When Ti₈N₇ (Fm3̄m) (spin-orbit: if heavy) is calculated with anisotropic Eliashberg theory in r2SCAN, the superconducting temperature by anisotropic Eliashberg theory in r2SCAN, with any correction for spin-orbit coupling is 20.0 K. We ran anisotropic Eliashberg theory in r2SCAN on Nb₄TiO₅ (P4/mmm) (spin-orbit: if heavy) and found that its superconducting temperature by anisotropic Eliashberg theory in r2SCAN, with any correction for spin-orbit coupling is 1.2 K.